[DFT-r2SCAN] Li2ThP2 in P-3m1: mean Li Bader volume = 3.8 Å3, mean Th Bader volume = 22.1 Å3, mean P Bader volume = 37.1 Å3
[DFT-r2SCAN] La2Cu2Ga in Cmmm: 5d-projected local density of states at the Fermi level per eV per lanthanum atom = 0.88, 4f-projected local density of states at the Fermi level per eV per lanthanum atom = 0.12, 3d-projected local density of states at the Fermi level per eV per copper atom = 0.076, 4s-projected local density of states at the Fermi level per eV per gallium atom = 0.037, 4p-projected local density of states at the Fermi level per eV per gallium atom = 0.61
[DFT-HSE06] C₁₈H₁₂CuS₁₂ in P1̄, #2: calculated bandgap = 0.26 eV
[DFT-r2SCAN] Au1 Si1 Y2 in P2₁/m, #11: 4d-projected local density of states at the Fermi level per eV per yttrium atom = 1.10, 5d-projected local density of states at the Fermi level per eV per gold atom = 0.066, 3p-projected local density of states at the Fermi level per eV per silicon atom = 0.19
[r2SCAN+rVV10] Hf4 S8 Sr1 in C2/m, #12: Drude plasma frequency = 2.99 eV, Fermi-surface rms average of v_F = 4.97 ×10⁵ m/s, ρλ = 28.4 ×10⁻¹⁶ Ω m², plasma frequency along the direction where it is lowest = 0.17 eV, plasma frequency along the direction where it is highest = 3.68 eV, electrical resistivity times electron mean free path (ρ·λ) for transport along the best axis = 18.9 ×10⁻¹⁶ Ω m²
[r2SCAN with spin–orbit coupling] Al1 C1 K2 O7 P1 in P2₁/m, #11: magnitude of the valence-band spin splitting = 0.00 meV, linear-in-k valence-band spin-splitting parameter = 0.00 eV Å, conduction-band spin splitting = 0.00 meV, conduction band spin splitting parameter α_c = 0.00 eV Å
[r2SCAN+rVV10] C1 Cl4 Cu1 Ga1 O1 in P1̄, #2: elastic stiffness constant C45 = 0.1 GPa, elastic stiffness constant C46 = 0.8 GPa, elastic stiffness constant C56 = -1.9 GPa
[DFT-r2SCAN] Rb2YZn3F12 in R-3m: Drude plasma frequency = 1.37 eV, Fermi-surface rms average of v_F = 2.47 ×10⁵ m/s, ρλ = 66.0 ×10⁻¹⁶ Ω m², plasma frequency along the direction where it is lowest = 0.08 eV, plasma frequency along the direction where it is highest = 1.68 eV, electrical resistivity times electron mean free path (ρ·λ) for transport along the best axis = 44.0 ×10⁻¹⁶ Ω m²
[DFT-r2SCAN] Ca1 Cl1 Li1 Mo1 O4 in P2₁/m, #11: electric field gradient V_zz at Cl = 2.48 ×10²¹ V/m², (V_xx − V_yy)/V_zz at the Cl site = 0.46, magnitude of the Cl quadrupole coupling constant = 4.89 MHz, Cl NQR frequency ν_NQR (highest line) = 2.53 MHz
[DFT-r2SCAN] Mo5 Rh1 V6 in Immm, #71: shortest V–Mo bond length = 2.62 Å, shortest V–Rh bond length = 2.65 Å
[r2SCAN+U+rVV10] Cl6 Co2 Cu1 in C2/c, #15: effective mass of holes in the c direction = 3.1 m₀, m_h* normal to the bc plane = 10 m₀, hole effective mass along b = 14 m₀
[DFT-r2SCAN] Al1 Au1 Pd1 Zr1 in P6₃mc, #186: shortest Pd–Al bond length = 2.60 Å, shortest Au–Al bond length = 2.66 Å, shortest Zr–Pd bond length = 2.87 Å
[DFT-r2SCAN] YHfCu2Sn2 in P-3m1: electric field gradient V_zz at Cu = 1.26 ×10²¹ V/m², (V_xx − V_yy)/V_zz at the Cu site = 0.00, magnitude of the Cu quadrupole coupling constant = 6.73 MHz, Cu NQR frequency ν_NQR (highest line) = 3.36 MHz, electric field gradient V_zz at Sn = 2.72 ×10²¹ V/m², (V_xx − V_yy)/V_zz at the Sn site = 0.00
[DFT-r2SCAN] In1 Ir1 Tb1 in P6̄2m, #189, 193Ir Mössbauer spectrum: average Mössbauer isomer shift (IS) referenced to iridium metal = 1.08 mm/s
[DFT-r2SCAN] Ba3PdIn in C2/m (remark: metallic, and in good metals electrons carry most of the heat): Pugh's ratio B/G = 2.29, longitudinal acoustic velocity = 2.43 km s⁻¹, transverse sound velocity = 1.28 km s⁻¹, average speed of sound = 1.43 km s⁻¹, Debye temperature T_D = 123 K, κ_ph,min = 0.23 W/mK
[DFT-r2SCAN] Ir1 Tm3 in Pnma, #62: elastic stiffness constant C44 = 19.3 GPa, elastic stiffness constant C55 = 37.4 GPa, elastic stiffness constant C66 = 41.5 GPa
[DFT-HSE06] Cs3Mg2HgCl9 in P-3m1: calculated smallest direct band-gap energy E_g,dir = 3.45 eV, calculated band gap including spin-orbit coupling = 3.34 eV, calculated SOC-corrected minimum direct gap = 3.40 eV
[DFT-r2SCAN] Cu1 P1 Y1 in P6̄m2, #187: 4d-projected local density of states at the Fermi level per eV per yttrium atom = 0.95, 3d-projected local density of states at the Fermi level per eV per copper atom = 0.11, 3p-projected local density of states at the Fermi level per eV per phosphorus atom = 0.077
[DFT-r2SCAN] Ca2 Mg1 Pt4 Sn3 in P4̄m2, #115: calculated band gap including spin-orbit coupling = 0.00 eV
[DFT-r2SCAN] ScCoCuIn in F-43m: absorption cross section per unit volume of a small sphere in water from 400 to 700 nm = 18 μm²/μm³, absorption cross section per unit volume of a small sphere in water from 700 to 1350 nm = 6.7 μm²/μm³
[r2SCAN with spin–orbit coupling] Co5 Fe12 Y2 in R3̄m, #166: magnetization due to electron spin = 1.80 T
[DFT-r2SCAN] B2 Ru3 Sm1 in P6/mmm, #191: maximum ρλ over the transport axes = 12.6 ×10⁻¹⁶ Ω m²
[DFT-r2SCAN] chalcopyrite ZnSiN₂: modulus of rigidity = 128 GPa, Young's modulus E = 321 GPa, Poisson's ratio = 0.25, density = 4.93 g/cm³, K = 217 GPa, universal anisotropy = 0.86
[DFT-r2SCAN] NaLa2TaO6 in P21/c: elastic stiffness constant C44 = 70.5 GPa, elastic stiffness constant C55 = 57.8 GPa, elastic stiffness constant C66 = 56.2 GPa, elastic stiffness constant C15 = -3.0 GPa, elastic stiffness constant C25 = -12.7 GPa, elastic stiffness constant C35 = 8.1 GPa
[r2SCAN+rVV10] Nb2Se in P4/nmm: electric field gradient V_zz at Se = 3.83 ×10²¹ V/m², (V_xx − V_yy)/V_zz at the Se site = 0.00
[DFT-r2SCAN] F5 In1 Na2 in Cmcm, #63: ΔE_f = -2.90 eV per atom
[DFT-HSE06] Li2Pb3Br8 in C2/m: calculated bandgap = 3.74 eV
[r2SCAN+rVV10] TaPdTe5 in Cmcm: interband contribution to ε_2 at 0.5 eV = 54, interband contribution to ε_2 at 0.75 eV = 25, interband contribution to ε_2 at 1 eV = 19, interband contribution to ε_2 at 1.25 eV = 18, interband contribution to ε_2 at 1.5 eV = 15, interband contribution to ε_2 at 2 eV = 14
[DFT-r2SCAN] Eu1 H2 in P6₃/mmc, #194: elastic stiffness constant C11 = 104 GPa, elastic stiffness constant C12 = 51.6 GPa, elastic stiffness constant C13 = 20.7 GPa, elastic stiffness constant C33 = 73.1 GPa, elastic stiffness constant C44 = 36.0 GPa
[DFT-r2SCAN] In1 Ir1 Ni1 Zr1 in F4̄3m, #216: interband contribution to ε_2 at 0.5 eV = 81, interband contribution to ε_2 at 0.75 eV = 93, interband contribution to ε_2 at 1 eV = 38, interband contribution to ε_2 at 1.25 eV = 18, interband contribution to ε_2 at 1.5 eV = 13, interband contribution to ε_2 at 2 eV = 12
[DFT-r2SCAN] Ac2Au3Al4Ge in P-4m2: DOS(E_F) = 0.36 per eV per atom
[DFT-r2SCAN] Al4 Sr1 Zn3 in P4/mmm, #123: interband contribution to ε_2 at 3 eV = 21, interband contribution to ε_2 at 5 eV = 3.4